Computed values

Q: What does r2SCAN on r2SCAN+rVV10 geometries give for a Si atom (in SiH3; bonded to 3 H, and to 4 Cu of the surface; one of 2 alike) of reacted Si2H6 (split into 2 × SiH3 (on Cu)) on adsorbate-free Cu(100) (coverage = 0.99/nm2) (remark: other products may be lower)?
A: The net Bader charge of the silicon atom in the ground state is 1.63 e, the QTAIM charge of Si in the presence of the core hole, including the hole's charge is 0.61 e and the increase in the adsorbate's Bader electron population with the core hole (an overestimate of the charge transfer) is 1.06.

Q: What does HSE06-D3(BJ)//r2SCAN+rVV10 give for the etch step (*NH)Si(CH3)3 + HCl(g) → *NH2 + SiCl(CH3)3(g) (HCl breaking the last Si-N back bond) on α-cristobalite SiO2(101) surface with 4.9 single silanols/nm² (in-plane cell area of 1.63 nm²) (remark: r2SCAN+rVV10 missed its lab check on barriers; a higher saddle may lie on the way; the saddle covers only a later part of the step)?
A: The energy barrier from the adsorbed reactants to the transition state is 1.14 eV and the barrier height relative to the separated reactants is 0.20 eV.

Q: What does harmonic transition-state theory on rev-vdW-DF2 give for RuCl(CO)3* dissociation to Ru(CO)3* + Cl* on the RuAl(110) surface exposing both Al and Ru (remark: this method missed its lab check on barriers)?
A: The log10(kf/s⁻¹) at 200 °C is 9.0, the log10(kf/s⁻¹) at 300 °C is 9.9, the log10(kf/s⁻¹) at 400 °C is 10.5 and the log10 of the backward rate constant in site⁻¹ s⁻¹ at 300 °C and unit coverages is 10.6.

Task: estimate the HISS result for a Sr–Li defect pair (Sr_Hf–Li_i) in monoclinic hafnium oxide (total magnetic moment 1 μB for q = +2 and 0 μB for q = +1) (remark: such values missed their lab check).
Answer: vertical emission energy for radiative capture of an electron by the defect in charge state +2 4.22 eV

Task: estimate the r2SCAN on r2SCAN+rVV10 geometries result for a surface O atom (bonded to Ti, and to Mg of the adsorbate; 0.3 Å below the adsorbate-free surface's top heavy atom) beside the adsorbed product of the step O-H* + MgCp2 → O-Mg(C5H5)* + CpH on hydroxyl-covered anatase TiO2(001) with a terminal OH density of 4.7 × 10¹⁴ cm⁻² (coverage = 0.78/nm2) (remark: the real surface's full reconstruction is left out; the product may have lower forms).
Answer: net Bader charge of the oxygen atom in the ground state -1.11 e and QTAIM charge of O in the presence of the core hole, including the hole's charge -0.69 e

Q: What does ωB97X-D3(BJ) give for the product complex of the gas-phase ligand exchange SiHCl2CH2CH3 + Zn(C2H5)2 → SiHCl(CH2CH3)2 + Zn(C2H5)Cl (singlet)?
A: The entropy relative to the separated reactants at 298 K and 1 bar is -172.7 J/(mol K), the Cl–Zn bond length (additional bond between the reactants) is 2.73 angstrom, the Mayer bond index of the additional Cl–Zn bond joining the two reactants is 0.19 and the total Hirshfeld charge of the reactant 1 fragment is -0.18 e.

Q: What does DFT-r2SCAN give for tantalum trialuminide (No. 139) (D0₂₂, uniaxial tension along [111], other stresses relaxed)?
A: The transverse strain along [1-10] at 1% tensile strain is -0.1 %, the transverse strain along [1-10] at 2.5% tensile strain is -0.3 %, the transverse strain along [1-10] at 5% tensile strain is -0.5 %, the transverse strain along [1-10] at 7.5% tensile strain is -0.7 %, the transverse strain along [1-10] at 10% tensile strain is -0.8 % and the transverse strain along [1-10] at 12.5% tensile strain is -1.1 %.

Q: What does r2SCAN on r2SCAN+rVV10 geometries give for a surface Ta atom (bonded to 10 Ta, and to Cl of the adsorbate; 0.1 Å above the adsorbate-free surface's top heavy atom; one of 4 alike) beside reacted BCl3 (split into BCl (on Ta) and 2 × Cl (on Ta)) on bare Ta(110) (coverage 0.81 per nm²) (remark: other products may be lower)?
A: The net Bader charge of the tantalum atom in the ground state is 0.08 e, the QTAIM charge of Ta in the presence of the core hole, including the hole's charge is -0.59 e and the peak-to-peak variation of the initial-state tantalum 4f7/2 shift among like atoms is 0.10 eV.

Q: What does rev-vdW-DF2 give for solid In2(C5H10N)2(Me)4 (C5H10N has SMILES [NH-]C1CCCC1) (molecular crystal, space group P21, hypothetical packing copied from the Al analogue) (remark: this method missed its lab check on differences between like compounds; melting and decomposition are ignored; this method overstates metal-organics' vapor pressures, on average over tenfold; the real compound may be bridged, and far less volatile; this functional's sublimation energies depend on the pseudopotentials)?
A: The log10 VP (Pa, 25 °C) is -2.3, the log10 VP (Pa, 50 °C) is -0.6, the log10 VP (Pa, 100 °C) is 2.0, the log10 VP (Pa, 150 °C) is 4.0 and the sublimation temperature at 1 Torr vapor pressure is 375 K.

Task: estimate the PBEsol on r2SCAN+rVV10 geometries result for a free-standing (100) film of 6 cation layers cut from non-polar orthorhombic (Pbcn) ZrO2 (indexed on a 5.0 × 5.6 × 5.2 Å cell, with 1 HF taken up on each face per 29 Å² cell) (remark: not checked against measurements; the Pbcn crystal isn't quite a minimum; the bare film is only metastable).
Answer: [E(slab + n HF) − E(bare slab) − n E(HF)]/n -2.592 eV

Q: What does harmonic transition-state theory on RPBE//rev-vdW-DF2 give for the reaction Al(CH3)3* + WO2Cl2* → Al(CH3)3Cl* + WO2Cl* on W(110) (remark: a bond is so stretched that an adsorbate may be little more than its pieces; close to its periodic image, so may depend on the cell's size; only an estimate, as no saddle converged; further bonds break past the saddle)?
A: The log10 of the backward rate constant in site⁻¹ s⁻¹ at 300 °C and unit coverages is -11.6.

Task: estimate the r2SCAN ΔSCF result for a hydroxyl's O at an O vacancy holding two H (charge +2) in indium zinc oxide (amorphous, 1 In per 2 Zn) (remark: a learned potential made the glass).
Answer: intersite spread in the chemical shift of the O 1s photoelectron binding energy (1σ, 7 sites) 0.39 eV

Q: What does HSE06 on r2SCAN geometries give for an In atom (bonded to 5 O; 3.84 Å from the defect) at interstitial H (charge -1; as H on metal; nearest metals In at 1.7 Å, In at 2.2 Å, In at 2.6 Å, In at 2.8 Å and In at 2.9 Å) in amorphous In2O3 (remark: such values missed their lab check, which had only other elements; a learned potential made the glass; usually not the lowest form at this charge)?
A: The quadrupole coupling constant C_Q of ¹¹⁵In is 274 MHz.

Q: What does r2SCAN on r2SCAN+rVV10 geometries give for a surface Al atom (bonded to 3 N and F; 1.8 Å below the adsorbate-free surface's top heavy atom) beside reacted SiH2Cl2 (split into ClH2Si (on Al and F) and Cl (on Al)) on AlN(0001) with 3/4 ML of F (1 ML = one per top-layer Al atom) (coverage = 1.00/nm2) (remark: the slab has an unscreened polarization field; other products may be lower)?
A: The net Bader charge of the aluminum atom in the ground state is 2.42 e and the QTAIM charge of Al in the presence of the core hole, including the hole's charge is 2.67 e.

Q: What does r2SCAN-D4//ωB97X-D3(BJ) give for the gas-phase oxidative addition Rh(CH2CHCH2)(CO)2 + SiH4 → RhH(CH2CHCH2)(SiH3)(CO)2 (remark: the same calculation in ωB97M-V missed its lab check on activation energies; a lower saddle may exist; part of the path wasn't followed, so the barrier may be higher)?
A: The enthalpy of activation at 298 K measured from the separated reactants along the singlet path is -1.4 kJ/mol.

Task: estimate the PBEsol on r2SCAN geometries result for amorphous Ru72B28 with one Ru atom replaced by V (mean of the per-site values) (remark: not checked against measurements; a learned potential made the glass).
Answer: substitutional formation energy referenced to bulk V and bulk Ru -1.09 eV

Task: estimate the HSE06 on r2SCAN geometries result for a Zn atom (neighbours O at 1.96, 2.00 and 2.09 Å; nearest metal Zn at 2.75 Å; 2.11 Å from the defect) with the most spin in its sphere at an O vacancy holding one H (charge 0; as H on metal; the missing O was bonded to 4 Zn; nearest metals Zn at 2.0 Å, Zn at 2.0 Å, Zn at 2.1 Å, Zn at 2.3 Å and Zn at 3.5 Å) in gallium zinc oxide (amorphous, 1 Ga per 5 Zn) (remark: not checked against measurements; a learned potential made the glass; it may ionize in a larger cell; the isotropic part lacks core polarization; this form is never the stable one in HSE06).
Answer: ⁶⁷Zn Fermi contact coupling constant 359 MHz, ⁶⁷Zn HFC tensor principal value of least magnitude 347 MHz, ⁶⁷Zn hyperfine tensor eigenvalue of second-largest magnitude 350 MHz and ⁶⁷Zn hyperfine tensor eigenvalue of greatest magnitude 380 MHz

Task: estimate the RPBE//rev-vdW-DF2 result for the reaction Si3H8* → SiH3SiH2* + SiH3* on Si-terminated tetragonal MoSi2(112) precovered with 4.0 N(CH3)2 per nm² (1.24 nm² cell) (remark: an adsorbed state may be short-lived; only an estimate, as no saddle converged).
Answer: transition-state energy relative to the separately adsorbed products 1.70 eV

Task: estimate the HSE06 on r2SCAN geometries result for a Ga atom (bonded to 4 O; 2.89 Å from the defect) at an O vacancy holding two H (charge 0; as two H on metals; the missing O was bonded to 3 Ga; nearest metals Ga at 2.0 Å, Ga at 2.1 Å, Ga at 2.5 Å, Ga at 3.4 Å and In at 3.5 Å) in indium gallium oxide (amorphous, 1 In per 5 Ga) (remark: such values missed their lab check; a learned potential made the glass).
Answer: NQCC C_Q for Ga-71 -13.9 MHz

Task: estimate the rev-vdW-DF2 result for a 6-layer stack of BN in Ab Bc Ab Ca Ab Bc stacking (atomic planes listed from the bottom, A/B/C for anions and a/b/c for cations) (remark: not checked against measurements).
Answer: avg. ESP at layer 2 atoms minus avg. ESP at layer 1 atoms (bottom-up numbering) 157.1 mV, avg. ESP at layer 3 atoms minus avg. ESP at layer 2 atoms (bottom-up numbering) -134.0 mV, avg. ESP at layer 4 atoms minus avg. ESP at layer 3 atoms (bottom-up numbering) -136.7 mV, avg. ESP at layer 5 atoms minus avg. ESP at layer 4 atoms (bottom-up numbering) 134.8 mV and avg. ESP at layer 6 atoms minus avg. ESP at layer 5 atoms (bottom-up numbering) 108.0 mV

Q: What does DFT-r2SCAN give for an In atom (bonded to 5 O; 3.36 Å from the defect) at interstitial H (charge -1; as a hydroxyl; nearest metals In at 2.6 Å, In at 3.0 Å, In at 3.0 Å, In at 3.3 Å and In at 3.3 Å) in indium zinc oxide (amorphous, 5 In per 1 Zn) (remark: not checked against measurements; a learned potential made the glass; the structure isn't a minimum in HSE06; it may ionize in a larger cell; metals trap two of the electrons, and in HSE06 such forms are almost never as stable as charge +1; includes a lasting rearrangement of the glass; without the cell's charged background, about 0.2 eV higher per unit of positive charge; with the core hole its sign may differ)?
A: The ΔEB(In 1s, initial state) with respect to the pristine-film In average is 0.24 eV and the In 1s binding energy shift without final-state effects, relative to the same atom in the absence of the defect is 0.05 eV.

Q: What does optB88-vdW//rev-vdW-DF2 give for the dissociation of SiHCl3* into SiCl3* and H* on the Si-terminated C54 TiSi2(111) surface precovered with 10.3 Cl atoms/nm² (A = 1.36 nm²) (remark: the same calculation in rev-vdW-DF2 missed its lab check on clean surfaces' barriers; the surface itself rearranges; the layer rearranges into a lower form than its reference; the layer has a lower arrangement that the search missed; the barrier may be too high, as the path starts above the reactants' lowest state; counts from the reactant's rearranged layer; the top may be too high, as its layer is in a higher form than the reactant's; may include a further rebuilding of the surface; a lower path, on which other bonds change too, may exist)?
A: The ETS − EIS, with the adsorbed reactant as initial state is 1.63 eV.

Task: estimate the r2SCAN+rVV10//rev-vdW-DF2 result for SiH3SiH2SiH2 on the Co/Si-terminated (100) surface of CoSi at an initial Cl coverage of 8.5 atoms nm⁻² (A = 1.17 nm²) (remark: the same calculation in rev-vdW-DF2 missed its lab check on clean surfaces; the surface itself rearranges; the layer rearranges into a higher form than its reference, and a lower one may exist; an adsorbate has partly split; an adsorbed state may be short-lived; the clean surface was searched harder than the layer; the slab's lower magnetic state isn't used).
Answer: ΔΔE_ads vs. clean surface (positive = weaker binding) 4.50 eV

Q: What does r2SCAN with HSE06 band edges give for substitutional Au on the B site (AuB) in zinc-blende boron phosphide (No. 216)?
A: The 0–0 transition energy for electron capture starting from charge state +1 is 1.27 eV, the reorganization energy for electron capture by the q = +1 defect is 0.13 eV, the mean energy of the phonons coupled to electron capture by a center of charge +1 is 63 meV, the lower bound on the electron–phonon coupling strength (Huang–Rhys S) for electron capture at defect charge +1 is 2.1, the classical activation energy for non-radiative electron capture by a centre of charge +1 is 2.46 eV and the PL FWHM (300 K, electron capture, initial charge +1) is 0.23 eV.